Simulation summary

[r2SCAN on HSE06 geometries] β-Si3N4, (P_Si–V_N) defect complex, charge -3, spin 1/2, on the N site with 3 Si at a mean 1.74 Å, about Cs symmetry, nucleus: Si with 4 N at 1.62 to 1.77 Å, 3.41 Å from the atom with the most spin (remark: its atoms moved far from the named sites; the isotropic part lacks core polarization): Si-29 contact hyperfine constant = 8.41 MHz, axial spin-dipolar term b of the ²⁹Si A-tensor (A∥ = a_iso + 2b) = -0.42 MHz
[HSE06] Si, (Al_Si–Al_Si) defect complex, charge -1, spin 1/2, about D3d symmetry, nucleus: Si with 3 Si at 2.34 to 2.35 Å and 1 Al at 2.40 Å, 2.4 Å from the atom with the most spin, mean of 6 alike (remark: the isotropic part lacks core polarization): Si-29 contact hyperfine constant = -9.26 MHz, axial spin-dipolar term b of the ²⁹Si A-tensor (A∥ = a_iso + 2b) = -2.78 MHz
[PBEsol on HSE06 geometries] 4H-SiC, (Al_Si–C_i) defect complex, 4H polytype, charge 0, spin 1/2, on the quasi-cubic site of Si, about Cs symmetry, nucleus: Si with 4 C at 1.80 to 1.86 Å, 1.8 Å from the atom with the most spin, mean of 2 alike (remark: the isotropic part lacks core polarization): Si-29 contact hyperfine constant = -84.0 MHz, axial spin-dipolar term b of the ²⁹Si A-tensor (A∥ = a_iso + 2b) = -10.5 MHz
[PBEsol on HSE06 geometries] alpha-quartz SiO2 (space group #154), Sn_Si center, charge -1, spin 1/2, about C1 symmetry, nucleus: Si with 4 O at 1.57 to 1.63 Å, 3.37 Å from the atom with the most spin (remark: a lower, rearranged state exists; the isotropic part lacks core polarization): Si-29 contact hyperfine constant = -19.7 MHz, axial spin-dipolar term b of the ²⁹Si A-tensor (A∥ = a_iso + 2b) = -0.90 MHz